single gas-phase pair of neutral F and Rb atoms, sign convention: + for a positive Rb end, state: lowest found; scalar-relativistic r²SCAN; dipole moment μ at an interatomic distance of 0.15 Å: 0.55 D; dipole moment μ at an interatomic distance of 0.2 Å: 0.34 D; dipole moment μ at an interatomic distance of 0.25 Å: -0.46 D; dipole moment μ at an interatomic distance of 0.3 Å: -0.10 D; dipole moment μ at an interatomic distance of 0.35 Å: 1.89 D; dipole moment μ at an interatomic distance of 0.4 Å: 2.33 D
gaseous C2H, name: ethynyl radical; ωB97M-V without VV10//ωB97X-D3(BJ); magnitude of the dipole moment: 0.79 D
gaseous Bi(NH2)3, name: triamidobismuth; ωB97M-V without VV10//ωB97X-D3(BJ); magnitude of the dipole moment: 2.82 D
gaseous Ta(SiH2Cl)Cl4; ωB97X-D3(BJ); permanent electric dipole moment (μ): 1.99 D
gaseous SiH3(nPr), name: propylsilane; ωB97M-V without VV10//ωB97X-D3(BJ); magnitude of the dipole moment: 0.88 D
gaseous [W(NH2)5]2; PBE0-D3(BJ) (remark: a ground state's spin is unsure); magnitude of the dipole moment: 0.04 D; HOMO eigenvalue: -5.15 eV; calculated E_gap (HOMO-LUMO): 4.01 eV; zero-point vibrational correction: 684.1 kJ mol⁻¹; standard molar entropy S°_m(298 K): 619 J/(mol K); calculated harmonic wavenumber of the strongest IR absorption band: 469 1/cm
single gas-phase pair of neutral Cl and Pt atoms, sign convention: + for a positive Pt end, state: lowest found; scalar-relativistic r²SCAN; dipole moment μ at an interatomic distance of 0.7 Å: -1.10 D; dipole moment μ at an interatomic distance of 0.8 Å: 0.47 D; dipole moment μ at an interatomic distance of 0.9 Å: 1.19 D; dipole moment μ at an interatomic distance of 1 Å: 0.30 D; dipole moment μ at an interatomic distance of 1.1 Å: 0.94 D; dipole moment μ at an interatomic distance of 1.2 Å: 1.23 D
single gas-phase pair of neutral Cu and Ga atoms, sign convention: + for a positive Ga end, state: lowest found; scalar-relativistic r²SCAN; dipole moment μ at an interatomic distance of 2 Å: 0.17 D
gaseous InCl2(NH2); PBE0-D3(BJ); magnitude of the dipole moment: 2.83 D; HOMO eigenvalue: -8.13 eV; calculated E_gap (HOMO-LUMO): 5.95 eV; zero-point vibrational correction: 71.8 kJ mol⁻¹; standard molar entropy S°_m(298 K): 354 J/(mol K); calculated harmonic wavenumber of the strongest IR absorption band: 446 1/cm
gaseous Cu(hfac)(thf), hfac: hexafluoroacetylacetonato, thf: tetrahydrofuran; PBE0-D3(BJ); magnitude of the dipole moment: 7.97 D; HOMO eigenvalue: -5.91 eV; calculated E_gap (HOMO-LUMO): 3.99 eV; zero-point vibrational correction: 488.1 kJ mol⁻¹; standard molar entropy S°_m(298 K): 618 J/(mol K); calculated harmonic wavenumber of the strongest IR absorption band: 1183 1/cm
gaseous SiH3SiHI2; ωB97X-D3(BJ); permanent electric dipole moment (μ): 1.24 D
gaseous AlMe2; PBE0-D3(BJ); magnitude of the dipole moment: 0.43 D; HOMO eigenvalue: -4.98 eV; calculated E_gap (HOMO-LUMO): 3.22 eV; zero-point vibrational correction: 182.5 kJ mol⁻¹; standard molar entropy S°_m(298 K): 312 J/(mol K); calculated harmonic wavenumber of the strongest IR absorption band: 738 1/cm
gaseous AlF(NH2), name: amidofluoroaluminium; ωB97M-V without VV10//ωB97X-D3(BJ); magnitude of the dipole moment: 2.22 D
an isolated pair of neutral Cr and La atoms, lowest electronic state found, positive if the La end is positive; scalar-relativistic r²SCAN; dipole moment μ at an interatomic distance of 0.7 Å: 1.23 D; dipole moment μ at an interatomic distance of 0.8 Å: 2.84 D; dipole moment μ at an interatomic distance of 0.9 Å: 2.40 D; dipole moment μ at an interatomic distance of 1 Å: 1.49 D; dipole moment μ at an interatomic distance of 1.1 Å: 1.21 D; dipole moment μ at an interatomic distance of 1.2 Å: 0.70 D
single gas-phase pair of neutral N and Cr atoms, sign convention: + for a positive Cr end, state: lowest found; scalar-relativistic r²SCAN; dipole moment μ at an interatomic distance of 0.1 Å: -1.04 D; dipole moment μ at an interatomic distance of 0.125 Å: -1.43 D; dipole moment μ at an interatomic distance of 0.15 Å: -1.62 D; dipole moment μ at an interatomic distance of 0.2 Å: -1.63 D; dipole moment μ at an interatomic distance of 0.25 Å: -1.33 D; dipole moment μ at an interatomic distance of 0.3 Å: -1.20 D
gaseous [Ge(NEtMe)2]2; PBE0-D3(BJ); magnitude of the dipole moment: 0.75 D; HOMO eigenvalue: -5.49 eV; calculated E_gap (HOMO-LUMO): 5.22 eV; zero-point vibrational correction: 1167.8 kJ mol⁻¹; standard molar entropy S°_m(298 K): 714 J/(mol K); calculated harmonic wavenumber of the strongest IR absorption band: 2968 1/cm
single gas-phase pair of neutral O and Tl atoms, sign convention: + for a positive Tl end, state: lowest found; scalar-relativistic r²SCAN; dipole moment μ at an interatomic distance of 0.2 Å: -2.12 D; dipole moment μ at an interatomic distance of 0.25 Å: -0.85 D; dipole moment μ at an interatomic distance of 0.3 Å: 1.08 D; dipole moment μ at an interatomic distance of 0.35 Å: 2.97 D; dipole moment μ at an interatomic distance of 0.4 Å: 3.60 D; dipole moment μ at an interatomic distance of 0.45 Å: 3.32 D
an isolated pair of neutral Cs and Tl atoms, lowest electronic state found, positive if the Tl end is positive; scalar-relativistic r²SCAN; dipole moment μ at an interatomic distance of 1.5 Å: -5.89 D; dipole moment μ at an interatomic distance of 1.6 Å: -6.19 D; dipole moment μ at an interatomic distance of 1.8 Å: -6.56 D; dipole moment μ at an interatomic distance of 2 Å: -6.75 D; dipole moment μ at an interatomic distance of 2.2 Å: -6.91 D; dipole moment μ at an interatomic distance of 2.4 Å: -7.14 D
gaseous GeH2(thf), thf: tetrahydrofuran; PBE0-D3(BJ); magnitude of the dipole moment: 4.72 D; HOMO eigenvalue: -5.73 eV; calculated E_gap (HOMO-LUMO): 5.10 eV; zero-point vibrational correction: 348.1 kJ mol⁻¹; standard molar entropy S°_m(298 K): 384 J/(mol K); calculated harmonic wavenumber of the strongest IR absorption band: 1826 1/cm
single gas-phase pair of neutral Pd and Lu atoms, sign convention: + for a positive Lu end, state: lowest found; scalar-relativistic r²SCAN; dipole moment μ at an interatomic distance of 0.35 Å: 1.99 D; dipole moment μ at an interatomic distance of 0.4 Å: 2.10 D; dipole moment μ at an interatomic distance of 0.45 Å: -2.16 D; dipole moment μ at an interatomic distance of 0.5 Å: 1.74 D; dipole moment μ at an interatomic distance of 0.6 Å: 3.16 D; dipole moment μ at an interatomic distance of 0.7 Å: 4.65 D
gaseous Zr(NMe2)4(CO); PBE0-D3(BJ); magnitude of the dipole moment: 0.45 D; HOMO eigenvalue: -5.53 eV; calculated E_gap (HOMO-LUMO): 4.55 eV; zero-point vibrational correction: 870.2 kJ mol⁻¹; standard molar entropy S°_m(298 K): 676 J/(mol K); calculated harmonic wavenumber of the strongest IR absorption band: 2960 1/cm
gaseous ScCp2(OEt); PBE0-D3(BJ); magnitude of the dipole moment: 0.58 D; HOMO eigenvalue: -6.12 eV; calculated E_gap (HOMO-LUMO): 4.86 eV; zero-point vibrational correction: 625.4 kJ mol⁻¹; standard molar entropy S°_m(298 K): 504 J/(mol K); calculated harmonic wavenumber of the strongest IR absorption band: 1204 1/cm
gaseous SbHBr, name: bromohydridoantimony; ωB97M-V without VV10//ωB97X-D3(BJ); magnitude of the dipole moment: 2.03 D
an isolated pair of neutral Fe and Ba atoms, lowest electronic state found, positive if the Ba end is positive; scalar-relativistic r²SCAN; dipole moment μ at an interatomic distance of 0.7 Å: -1.48 D; dipole moment μ at an interatomic distance of 0.8 Å: 1.07 D; dipole moment μ at an interatomic distance of 0.9 Å: 2.37 D; dipole moment μ at an interatomic distance of 1 Å: 1.54 D; dipole moment μ at an interatomic distance of 1.1 Å: 0.36 D; dipole moment μ at an interatomic distance of 1.2 Å: 0.19 D